Calculated properties

compound  case  functional  remark  result
gas-phase reaction [MoCl4]2 → 2 MoCl4  -  a collision-limit estimate on CCSD(T)//PBE0-D3(BJ)  not checked against measurements; a ground state's spin is unsure; at the collision or kT/h limit  upper-limit estimate of log10(k_∞ / s⁻¹) at T = 300 °C 13.1
gas-phase reaction CoCp(CO)(CNMe) → CoCp(CO) + CNMe  CNMe: methyl isocyanide  a collision-limit estimate on PBE0-D3(BJ)  not checked against measurements  upper-limit estimate of log10(k_∞ / s⁻¹) at T = 200 °C 3.3; upper-limit estimate of log10(k_∞ / s⁻¹) at T = 300 °C 5.9; upper-limit estimate of log10(k_∞ / s⁻¹) at T = 400 °C 7.8
gas-phase reaction LaBr → La + Br  -  a collision-limit estimate on PBE0-D3(BJ)  not checked against measurements; a ground state's spin is unsure; spin-orbit coupling is treated only roughly  upper-limit estimate of log10(k_∞ / s⁻¹) at T = 200 °C -33.9; upper-limit estimate of log10(k_∞ / s⁻¹) at T = 300 °C -25.5; upper-limit estimate of log10(k_∞ / s⁻¹) at T = 400 °C -19.6
the gas-phase reaction CF3Cl → CF3 + Cl  -  a collision-limit estimate on r²SCAN-D4//PBE0-D3(BJ)  not checked against measurements  upper-limit estimate of log10(k_∞ / s⁻¹) at T = 200 °C -21.2; upper-limit estimate of log10(k_∞ / s⁻¹) at T = 300 °C -14.5; upper-limit estimate of log10(k_∞ / s⁻¹) at T = 400 °C -9.8
gas-phase reaction SnMe3(NCO) → SnMe3 + NCO  -  a collision-limit estimate on PBE0-D3(BJ)  not checked against measurements  upper-limit estimate of log10(k_∞ / s⁻¹) at T = 200 °C -26.5; upper-limit estimate of log10(k_∞ / s⁻¹) at T = 300 °C -18.7; upper-limit estimate of log10(k_∞ / s⁻¹) at T = 400 °C -13.3
gas-phase reaction BMe2 → BMe + Me  -  a collision-limit estimate on ωB97M-V//PBE0-D3(BJ)  not checked against measurements  upper-limit estimate of log10(k_∞ / s⁻¹) at T = 200 °C -17.1; upper-limit estimate of log10(k_∞ / s⁻¹) at T = 300 °C -11.2; upper-limit estimate of log10(k_∞ / s⁻¹) at T = 400 °C -7.0
gas-phase reaction TiCl3(OiPr) → TiCl2(OiPr) + Cl  -  a collision-limit estimate on ωB97M-V//PBE0-D3(BJ)  not checked against measurements  upper-limit estimate of log10(k_∞ / s⁻¹) at T = 200 °C -23.5; upper-limit estimate of log10(k_∞ / s⁻¹) at T = 300 °C -16.4; upper-limit estimate of log10(k_∞ / s⁻¹) at T = 400 °C -11.4
the gas-phase reaction SiF3(dmp) → SiF3 + dmp  dmp: 3-dimethylaminopropyl  a collision-limit estimate on PBE0-D3(BJ)  not checked against measurements  upper-limit estimate of log10(k_∞ / s⁻¹) at T = 200 °C -24.4; upper-limit estimate of log10(k_∞ / s⁻¹) at T = 300 °C -16.4; upper-limit estimate of log10(k_∞ / s⁻¹) at T = 400 °C -10.8
the gas-phase reaction SiMe3(iPr-amd) → SiMe3 + iPr-amd  iPr-amd: N,N'-diisopropylacetamidinato  a collision-limit estimate on ωB97M(2)//PBE0-D3(BJ)  not checked against measurements  upper-limit estimate of log10(k_∞ / s⁻¹) at T = 200 °C -22.4; upper-limit estimate of log10(k_∞ / s⁻¹) at T = 300 °C -14.8; upper-limit estimate of log10(k_∞ / s⁻¹) at T = 400 °C -9.5
the gas-phase reaction Sn(NMe2)3(OH) → Sn(NMe2)2(OH) + NMe2  -  a collision-limit estimate on ωB97M(2)//PBE0-D3(BJ)  not checked against measurements  upper-limit estimate of log10(k_∞ / s⁻¹) at T = 200 °C -7.0; upper-limit estimate of log10(k_∞ / s⁻¹) at T = 300 °C -2.2; upper-limit estimate of log10(k_∞ / s⁻¹) at T = 400 °C 1.1
gas-phase reaction [InMe2I]2 → 2 InMe2I  -  a collision-limit estimate on PBE0-D3(BJ)  not checked against measurements  upper-limit estimate of log10(k_∞ / s⁻¹) at T = 200 °C 6.4; upper-limit estimate of log10(k_∞ / s⁻¹) at T = 300 °C 8.6; upper-limit estimate of log10(k_∞ / s⁻¹) at T = 400 °C 10.2
gas-phase reaction TiCl3(NHEt) → TiCl3 + NHEt  -  a collision-limit estimate on r²SCAN-D4//PBE0-D3(BJ)  not checked against measurements  upper-limit estimate of log10(k_∞ / s⁻¹) at T = 200 °C -17.1; upper-limit estimate of log10(k_∞ / s⁻¹) at T = 300 °C -10.9; upper-limit estimate of log10(k_∞ / s⁻¹) at T = 400 °C -6.4
gas-phase reaction VO(NH2)3 → VO(NH2)2 + NH2  -  a collision-limit estimate on CCSD(T)//PBE0-D3(BJ)  not checked against measurements  upper-limit estimate of log10(k_∞ / s⁻¹) at T = 200 °C -15.8; upper-limit estimate of log10(k_∞ / s⁻¹) at T = 300 °C -9.9; upper-limit estimate of log10(k_∞ / s⁻¹) at T = 400 °C -5.8
gas-phase reaction Ta(NtBu)F3 → Ta(NtBu)F2 + F  -  a collision-limit estimate on r²SCAN-D4//PBE0-D3(BJ)  not checked against measurements  upper-limit estimate of log10(k_∞ / s⁻¹) at T = 200 °C -50.6; upper-limit estimate of log10(k_∞ / s⁻¹) at T = 300 °C -38.6; upper-limit estimate of log10(k_∞ / s⁻¹) at T = 400 °C -30.1
gas-phase reaction HfCpEt3 → HfCpEt2 + Et  -  a collision-limit estimate on PBE0-D3(BJ)  not checked against measurements  upper-limit estimate of log10(k_∞ / s⁻¹) at T = 200 °C -12.5; upper-limit estimate of log10(k_∞ / s⁻¹) at T = 300 °C -6.9; upper-limit estimate of log10(k_∞ / s⁻¹) at T = 400 °C -2.9
the gas-phase reaction [BeCl2]2 → 2 BeCl2  -  a collision-limit estimate on ωB97M-V//PBE0-D3(BJ)  not checked against measurements  upper-limit estimate of log10(k_∞ / s⁻¹) at T = 200 °C 5.5; upper-limit estimate of log10(k_∞ / s⁻¹) at T = 300 °C 7.5; upper-limit estimate of log10(k_∞ / s⁻¹) at T = 400 °C 8.9
gas-phase reaction Co(MeCp)(CO)2 → Co(MeCp)(CO) + CO  -  a collision-limit estimate on ωB97M-V//PBE0-D3(BJ)  not checked against measurements; unsure, as CCSD(T) disagrees  upper-limit estimate of log10(k_∞ / s⁻¹) at T = 200 °C 6.0; upper-limit estimate of log10(k_∞ / s⁻¹) at T = 300 °C 8.2; upper-limit estimate of log10(k_∞ / s⁻¹) at T = 400 °C 9.8
gas-phase reaction TiCp(NEt2)3 → TiCp(NEt2)2 + NEt2  -  a collision-limit estimate on ωB97M(2)//PBE0-D3(BJ)  not checked against measurements  upper-limit estimate of log10(k_∞ / s⁻¹) at T = 200 °C -9.2; upper-limit estimate of log10(k_∞ / s⁻¹) at T = 300 °C -3.9; upper-limit estimate of log10(k_∞ / s⁻¹) at T = 400 °C -0.2
gas-phase reaction [InCl2(OH)]2 → 2 InCl2(OH)  -  a collision-limit estimate on r²SCAN-D4//PBE0-D3(BJ)  not checked against measurements  upper-limit estimate of log10(k_∞ / s⁻¹) at T = 200 °C -4.0; upper-limit estimate of log10(k_∞ / s⁻¹) at T = 300 °C 0.3; upper-limit estimate of log10(k_∞ / s⁻¹) at T = 400 °C 3.3
gas-phase reaction ZnMe(NMe2) → Zn(NMe2) + Me  -  a collision-limit estimate on ωB97M-V//PBE0-D3(BJ)  not checked against measurements  upper-limit estimate of log10(k_∞ / s⁻¹) at T = 200 °C -17.3; upper-limit estimate of log10(k_∞ / s⁻¹) at T = 300 °C -11.1; upper-limit estimate of log10(k_∞ / s⁻¹) at T = 400 °C -6.7
the gas-phase reaction S(OiPr)2 → S(OiPr) + OiPr  -  a collision-limit estimate on r²SCAN-D4//PBE0-D3(BJ)  not checked against measurements  upper-limit estimate of log10(k_∞ / s⁻¹) at T = 200 °C -7.1; upper-limit estimate of log10(k_∞ / s⁻¹) at T = 300 °C -2.3; upper-limit estimate of log10(k_∞ / s⁻¹) at T = 400 °C 1.1
gas-phase reaction Sc(iPr)Cl2 → ScCl2 + iPr  -  a collision-limit estimate on ωB97M-V//PBE0-D3(BJ)  not checked against measurements  upper-limit estimate of log10(k_∞ / s⁻¹) at T = 200 °C -9.2; upper-limit estimate of log10(k_∞ / s⁻¹) at T = 300 °C -4.3; upper-limit estimate of log10(k_∞ / s⁻¹) at T = 400 °C -0.8
the gas-phase reaction SnCl3(OEt) → SnCl2(OEt) + Cl  -  a collision-limit estimate on PBE0-D3(BJ)  not checked against measurements  upper-limit estimate of log10(k_∞ / s⁻¹) at T = 200 °C -20.8; upper-limit estimate of log10(k_∞ / s⁻¹) at T = 300 °C -14.2; upper-limit estimate of log10(k_∞ / s⁻¹) at T = 400 °C -9.5
gas-phase reaction Ge(OEt)2 → Ge(OEt) + OEt  -  a collision-limit estimate on CCSD(T)//PBE0-D3(BJ)  not checked against measurements  upper-limit estimate of log10(k_∞ / s⁻¹) at T = 200 °C -23.2; upper-limit estimate of log10(k_∞ / s⁻¹) at T = 300 °C -15.7; upper-limit estimate of log10(k_∞ / s⁻¹) at T = 400 °C -10.4